Computed values

With r²SCAN ΔSCF on HSE06 geometries, we obtain for a Ga atom (bonded to 4 O at 1.82 to 1.89 Å; 3.3 Å from the defect's centre; 0.5 Å into the amorphous Al2O3 from the interface) at an O vacancy with added 2 H (charge +4; 2.5 Å into the β-Ga2O3 from the interface) in a stack of amorphous Al₂O₃ on (-201) β-Ga₂O₃ (remark: atoms' shifts narrowly missed their lab check; one small model of the interface; the glass has partly ordered; includes a wider rearrangement of the stack; atoms move off their sites; the passivant doesn't stay bonded at the defect) a Ga 2p binding energy shift with respect to the same atom without the defect of 1.51 eV. Calculations on a Ga atom (bonded to 1 O at 1.84 Å and 2 N at 1.85 Å; 2.0 Å from the defect's centre; 1.1 Å into the GaN from the interface) at an N vacancy (charge +3; 0.6 Å into the GaN from the interface) in a stack of SiO₂ film on the GaN(1-100) substrate with r²SCAN ΔSCF on HSE06 geometries (remark: atoms' shifts narrowly missed their lab check; one small model of the interface; includes a wider rearrangement of the stack; atoms move off their sites; not converged with the cell's size) yield a Ga 2p BE shift (reference: mean line position inside defect-free GaN) of 2.06 eV. Calculations on a Ga atom (bonded to 4 N at 1.95 to 1.96 Å; 3.4 Å from the defect's centre; 4.2 Å into the Al0.25Ga0.75N from the interface at the Ga face (0001) of GaN) (the lower in binding energy of 2 such) at interstitial H (charge +1; 5.3 Å into the Al0.25Ga0.75N from the interface at the Ga face (0001) of GaN) in a stack of pseudomorphic Al0.25Ga0.75N on GaN(0001) with HSE06 ΔSCF (remark: atoms' shifts narrowly missed their lab check; one small model of the interface; the alloy is an ordered stand-in; includes this model's interface dipole) yield a Ga 2p BE shift (reference: mean line position inside defect-free GaN) of 0.43 eV. With PBEsol ΔSCF on HSE06 geometries, we obtain for a Ga atom (bonded to 4 O at 1.80 to 1.94 Å; bonded to the added O; 5.4 Å into the amorphous InGaZnO4 from the interface) at interstitial O (charge 0; 5.3 Å into the amorphous InGaZnO4 from the interface) in a stack of bilayer of a-Al₂O₃ on top of a-InGaZnO₄ (remark: atoms' shifts narrowly missed their lab check; one small model of the interface; includes a wider rearrangement of the stack) a Ga 2p binding energy shift relative to the average inside the defect-free amorphous InGaZnO₄ of 0.02 eV, an initial-state contribution to the Ga 2p core-level shift relative to the mean line position inside defect-free amorphous InGaZnO₄ of 0.04 eV and a screening contribution to the Ga 2p binding-energy shift with respect to the average inside the a-InGaZnO₄ without the defect of -0.02 eV. With r²SCAN ΔSCF, we obtain for a Ga atom (with a share of the trapped electrons; neighbours O at 1.87, 1.90 and 2.02 Å; nearest metal Zn at 2.52 Å; 3.63 Å from the defect) at interstitial H (charge -1; as a hydroxyl; nearest metals Ga at 2.4 Å, In at 2.8 Å, Zn at 2.9 Å, Zn at 3.0 Å and Ga at 3.6 Å) in non-crystalline In–Ga–Zn oxide with [In]:[Ga]:[Zn] = 3:2:1 (remark: not checked against measurements; a learned potential made the glass; it may ionize in a larger cell; metals trap two of the electrons, and in HSE06 such forms are almost never as stable as charge +1; includes a lasting rearrangement of the glass; without the cell's charged background, about 0.2 eV higher per unit of positive charge) a Ga 2p chemical shift in binding energy, referenced to the average of all Ga sites in the defect-free film of -0.86 eV. With PBEsol ΔSCF on HSE06 geometries, we obtain for a Ga atom (bonded to 1 H at 1.76 Å and 4 N at 2.00 to 2.01 Å; bonded to the added H; 4.0 Å into the GaN from the interface at the N face (000-1) of GaN) at interstitial H (charge -1; 4.6 Å into the GaN from the interface at the N face (000-1) of GaN) in a stack of Si₃N₄/GaN system (polar GaN orientations) (remark: atoms' shifts narrowly missed their lab check; one small model of the interface) a Ga 2p BE shift (reference: mean line position inside defect-free GaN) of -0.67 eV, an initial-state component of the Ga 2p binding-energy shift, referenced to the average peak position inside the pristine GaN of -0.66 eV and a screening contribution to the Ga 2p core-level shift, referenced to the average inside the GaN without the defect of -0.01 eV. With HSE06 ΔSCF on r²SCAN geometries, we obtain for a Ga atom (neighbours O at 1.86, 1.90 and 1.91 Å; H at 1.54 Å; nearest metal Zn at 3.09 Å; 1.54 Å from the defect) at interstitial H (charge -1; as H on metal; nearest metals Ga at 1.5 Å, Ga at 2.7 Å, Ga at 2.8 Å, Ga at 3.2 Å and Zn at 3.4 Å) in amorphous Ga-Zn oxide (Ga:Zn = 5:1) (remark: not checked against measurements; a learned potential made the glass; usually not the lowest form at this charge; without the cell's charged background, about 0.2 eV higher per unit of positive charge) a Ga 2p chemical shift in binding energy, referenced to the average of all Ga sites in the defect-free film of 0.13 eV. With LAK ΔSCF on r²SCAN geometries, we obtain for a Ga atom (with a share of the trapped electrons; neighbours O at 1.88, 1.93 and 1.96 Å; nearest metal Zn at 2.65 Å; 1.74 Å from the defect) at an O vacancy holding one H (charge -1; as H on metal; the missing O was bonded to 1 In, 1 Ga and 1 Zn; nearest metals Zn at 1.7 Å, Ga at 1.7 Å, In at 2.3 Å, In at 2.8 Å and Zn at 3.2 Å) in amorphous In-Ga-Zn oxide (In:Ga:Zn = 2:1:3) (remark: not checked against measurements; a learned potential made the glass; it may ionize in a larger cell; metals trap two of the electrons, and in HSE06 such forms are almost never as stable as charge +1; without the cell's charged background, about 0.2 eV higher per unit of positive charge) a Ga 2p chemical shift in binding energy, referenced to the average of all Ga sites in the defect-free film of -0.91 eV. With r²SCAN ΔSCF, we obtain for a Ga atom (with a share of the trapped electrons; neighbours O at 1.93, 1.94 and 1.94 Å; nearest metal Ga at 2.42 Å; 5.1 Å from the defect) at an O vacancy holding one H (charge -1; as H on metal; the missing O was bonded to 2 Ga; nearest metals Ga at 1.9 Å, Ga at 2.3 Å, Zn at 2.6 Å, Ga at 2.9 Å and Zn at 3.0 Å) in non-crystalline In–Ga–Zn oxide with [In]:[Ga]:[Zn] = 1:4:1 (remark: not checked against measurements; a learned potential made the glass; metals trap two of the electrons, and in HSE06 such forms are almost never as stable as charge +1; without the cell's charged background, about 0.2 eV higher per unit of positive charge) a Ga 2p chemical shift in binding energy, referenced to the average of all Ga sites in the defect-free film of -0.23 eV. Calculations on a Ga atom (neighbours O at 1.77, 1.78 and 1.78 Å; nearest metal Ga at 2.88 Å; 2.45 Å from the defect) at an O vacancy (charge +2; the missing O was bonded to 3 Ga; nearest metals Ga at 2.1 Å, Ga at 2.4 Å, Ga at 2.5 Å, In at 3.2 Å and Ga at 3.3 Å) in amorphous InGaO_x (In/Ga = 1/2) with LAK ΔSCF on r²SCAN geometries (remark: not checked against measurements; a learned potential made the glass; without the cell's charged background, about 0.2 eV higher per unit of positive charge) yield a Ga 2p chemical shift in binding energy, referenced to the average of all Ga sites in the defect-free film of 0.96 eV. With HSE06 ΔSCF on r²SCAN geometries, we obtain for a Ga atom (neighbours O at 1.85, 1.87 and 1.89 Å; H at 1.56 Å; nearest metal Ga at 3.05 Å; 1.56 Å from the defect) at an O vacancy holding one H (charge -1; as H on metal; the missing O was bonded to 1 In and 2 Ga; nearest metals Ga at 1.7 Å, In at 1.8 Å, Ga at 2.2 Å, Ga at 3.2 Å and Ga at 3.3 Å) in amorphous InGaO_x (In/Ga = 1/5) (remark: not checked against measurements; a learned potential made the glass; metals trap two of the electrons, and in HSE06 such forms are almost never as stable as charge +1; without the cell's charged background, about 0.2 eV higher per unit of positive charge) a Ga 2p chemical shift in binding energy, referenced to the average of all Ga sites in the defect-free film of -0.03 eV. With r²SCAN ΔSCF, we obtain for a Ga atom (neighbours O at 1.88, 1.93, 1.97, 2.00, 2.02 and 2.22 Å; nearest metal Ga at 2.96 Å) in non-crystalline In–Ga–Zn oxide with [In]:[Ga]:[Zn] = 5:1:3 (pristine structure from quench run 6) (remark: not checked against measurements; a learned potential made the glass) a Ga 2p chemical shift in binding energy, referenced to the average of all Ga sites in the defect-free film of -0.18 eV. Calculations on a Ga atom (neighbours O at 1.91, 1.92, 1.96 and 1.98 Å; H at 1.66 Å; nearest metal Zn at 2.84 Å; 1.66 Å from the defect) at interstitial H (charge -1; as H on metal; nearest metals Ga at 1.7 Å, Zn at 1.8 Å, Zn at 2.3 Å, Ga at 2.4 Å and Ga at 3.5 Å) in non-crystalline In–Ga–Zn oxide with [In]:[Ga]:[Zn] = 1:1:2 with LAK ΔSCF on r²SCAN geometries (remark: not checked against measurements; a learned potential made the glass; usually not the lowest form at this charge; without the cell's charged background, about 0.2 eV higher per unit of positive charge) yield a Ga 2p chemical shift in binding energy, referenced to the average of all Ga sites in the defect-free film of -0.19 eV. Calculations on a Ga atom (neighbours O at 1.86, 1.87, 1.90, 1.91 and 2.22 Å; nearest metal Ga at 2.86 Å; 3.27 Å from the defect) at an O vacancy (charge +2; the missing O was bonded to 3 Ga; nearest metals Ga at 1.8 Å, Ga at 2.1 Å, Ga at 2.4 Å, Ga at 2.8 Å and Ga at 3.3 Å) in Ga₂O₃ in the amorphous phase with LAK ΔSCF on r²SCAN geometries (remark: not checked against measurements; a learned potential made the glass; the structure isn't a minimum in HSE06; includes a lasting rearrangement of the glass; without the cell's charged background, about 0.2 eV higher per unit of positive charge) yield a Ga 2p chemical shift in binding energy, referenced to the average of all Ga sites in the defect-free film of 0.38 eV. Calculations on a Cu_{Zn}-Ga_{Zn} pair in B4 ZnO (charge 0, atom: Ga with 4 O at 1.83 to 1.89 Å, part of the defect) with PBEsol ΔSCF on r²SCAN geometries (remark: such values missed their lab check, which had only other elements) yield a Ga 2p BE shift referenced to the gallium-on-zinc defect with charge +1 of -0.56 eV. Calculations on a Ga atom (neighbours O at 1.83, 1.84, 1.85, 1.99 and 2.08 Å; nearest metal Ga at 2.86 Å) in non-crystalline In–Ga–Zn oxide with [In]:[Ga]:[Zn] = 1:2:1 (pristine structure from quench run 6) with HSE06 ΔSCF on r²SCAN geometries (remark: not checked against measurements; a learned potential made the glass) yield a Ga 2p chemical shift in binding energy, referenced to the average of all Ga sites in the defect-free film of -0.34 eV. With r²SCAN ΔSCF, we obtain for a Ga_{Al}-Hf_{Al} pair in 2H-AlN (charge +1, atom: Ga with 4 N at 1.93 to 1.97 Å, part of the defect) (remark: such values missed their lab check, which had only other elements) a Ga 2p BE shift referenced to the gallium-on-aluminum defect with charge 0 of 0.56 eV, a Ga 2p BE shift due to initial-state effects, relative to the Ga-on-Al defect at q = 0 of 0.59 eV and a Ga 2p XPS shift due to final-state effects (referenced to gallium substituting for aluminum in the 0 charge state) of -0.03 eV. Calculations on a Ga atom (with a share of the trapped electrons; neighbours O at 1.90, 1.93 and 2.04 Å; nearest metal Zn at 2.60 Å; 1.69 Å from the defect) at an O vacancy (charge 0; the missing O was bonded to 1 In, 1 Ga and 1 Zn; nearest metals Ga at 1.7 Å, Zn at 1.9 Å, In at 2.4 Å, Zn at 3.0 Å and Zn at 3.5 Å) in non-crystalline In–Ga–Zn oxide with [In]:[Ga]:[Zn] = 4:2:3 with HSE06 ΔSCF on r²SCAN geometries (remark: not checked against measurements; a learned potential made the glass) yield a Ga 2p chemical shift in binding energy, referenced to the average of all Ga sites in the defect-free film of -0.83 eV. With HSE06 ΔSCF, we obtain for a Ga atom (bonded to 3 N at 1.92 to 1.95 Å and 1 S at 2.26 Å; bonded to the added S; 1.7 Å into the Al0.25Ga0.75N from the interface at the N face (000-1) of Al0.25Ga0.75N) at an N dangling bond (backed by two Ga and one Al) with S in place of the N (charge 0; 0.6 Å into the Al0.25Ga0.75N from the interface at the N face (000-1) of Al0.25Ga0.75N) in a stack of Al₂O₃ film on the Al₀.₂₅Ga₀.₇₅N(0001) substrate (remark: atoms' shifts narrowly missed their lab check; one small model of the interface; the glass has partly ordered) a Ga 2p binding energy shift with respect to the same atom without the defect of 0.07 eV. Calculations on a Ga atom (neighbours O at 1.80, 1.80, 1.84 and 1.88 Å; nearest metal Ga at 2.92 Å; 2.58 Å from the defect) at interstitial H (charge +1; as a hydroxyl; nearest metals In at 2.5 Å, Ga at 2.6 Å, Zn at 2.6 Å, In at 2.6 Å and In at 2.7 Å) in non-crystalline In–Ga–Zn oxide with [In]:[Ga]:[Zn] = 3:1:1 with LAK ΔSCF on r²SCAN geometries (remark: not checked against measurements; a learned potential made the glass; without the cell's charged background, about 0.2 eV higher per unit of positive charge) yield a Ga 2p chemical shift in binding energy, referenced to the average of all Ga sites in the defect-free film of 0.02 eV. With HSE06 ΔSCF on r²SCAN geometries, we obtain for a Ga atom (with a share of the trapped electrons; neighbours O at 1.83, 1.89 and 1.90 Å; nearest metal Zn at 2.58 Å; 1.59 Å from the defect) at an O vacancy (charge 0; the missing O was bonded to 1 Ga and 2 Zn; nearest metals Zn at 1.3 Å, Ga at 1.6 Å, Zn at 1.7 Å, Zn at 3.4 Å and Ga at 3.5 Å) in amorphous Ga-Zn oxide (Ga:Zn = 1:2) (remark: not checked against measurements; a learned potential made the glass) a Ga 2p chemical shift in binding energy, referenced to the average of all Ga sites in the defect-free film of -0.52 eV. Calculations on a Ga atom (bonded to 4 O at 1.89 to 2.01 Å and 1 F at 1.95 Å; bonded to the added F; 1.1 Å into the amorphous In3GaZn2O8 from the interface) at an O vacancy with added 2 F (charge 0; 0.7 Å into the amorphous In3GaZn2O8 from the interface) in a stack of bilayer of a-Al₂O₃ on top of a-In₃GaZn₂O₈ with HSE06 ΔSCF (remark: atoms' shifts narrowly missed their lab check; one small model of the interface) yield a Ga 2p binding energy shift with respect to the same atom without the defect of 0.34 eV. With LAK ΔSCF on r²SCAN geometries, we obtain for a Ga atom (with a share of the trapped electrons; neighbours O at 1.86, 1.91 and 1.98 Å; nearest metal In at 2.62 Å; 2.75 Å from the defect) at an O vacancy holding one H (charge -1; as H on metal; the missing O was bonded to 2 In and 1 Ga; nearest metals In at 1.9 Å, In at 2.0 Å, Ga at 2.8 Å, In at 3.4 Å and In at 3.4 Å) in amorphous In-Ga oxide (In:Ga = 2:1) (remark: not checked against measurements; a learned potential made the glass; it may ionize in a larger cell; metals trap two of the electrons, and in HSE06 such forms are almost never as stable as charge +1; includes a lasting rearrangement of the glass; without the cell's charged background, about 0.2 eV higher per unit of positive charge) a Ga 2p chemical shift in binding energy, referenced to the average of all Ga sites in the defect-free film of -0.75 eV. With LAK ΔSCF on r²SCAN geometries, we obtain for a Ga atom (with a share of the trapped electrons; neighbours O at 1.85, 1.92 and 1.94 Å; nearest metal Zn at 2.43 Å; 1.47 Å from the defect) at an O vacancy with one H 2.8 Å away (charge -1; as H on metal; the missing O was bonded to 2 Ga and 1 Zn; the metals nearest to the vacant site are Ga at 1.5 Å, Zn at 1.9 Å, Ga at 2.1 Å, Zn at 3.3 Å and Ga at 3.4 Å) in amorphous GaZnO_x (Ga/Zn = 1/1) (remark: not checked against measurements; a learned potential made the glass; metals trap two of the electrons; without the cell's charged background, about 0.2 eV higher per unit of positive charge) a Ga 2p chemical shift in binding energy, referenced to the average of all Ga sites in the defect-free film of -0.66 eV. With HSE06 ΔSCF on r²SCAN geometries, we obtain for a Ga atom (with a share of the trapped electrons; neighbours O at 1.82, 1.84 and 1.95 Å; nearest metal In at 2.60 Å; 1.47 Å from the defect) at an O vacancy with one H 3.2 Å away (charge -1; as H on metal; the missing O was bonded to 2 In, 1 Ga and 1 Zn; the metals nearest to the vacant site are Ga at 1.5 Å, In at 1.9 Å, In at 2.1 Å, Ga at 3.7 Å and In at 3.8 Å) in amorphous In-Ga-Zn oxide (In:Ga:Zn = 4:1:1) (remark: not checked against measurements; a learned potential made the glass; it may ionize in a larger cell; metals trap two of the electrons, and in HSE06 such forms are almost never as stable as charge +1; includes a lasting rearrangement of the glass; without the cell's charged background, about 0.2 eV higher per unit of positive charge) a Ga 2p chemical shift in binding energy, referenced to the average of all Ga sites in the defect-free film of -0.48 eV. Calculations on a Ca_{Ga}-Gaᵢ pair in alpha-GaN (charge 0, atom: Ga with 3 N at 1.90 to 2.17 Å and 5 Ga at 2.21 to 2.68 Å, part of the defect) with r²SCAN ΔSCF (remark: such values missed their lab check, which had only other elements) yield a Ga 2p BE shift vs. pristine crystal of 0.00 eV, an initial-state Ga 2p binding-energy shift with respect to the pristine crystal of 0.52 eV and a final-state contribution to the Ga 2p core-level shift relative to the perfect crystal of -0.52 eV.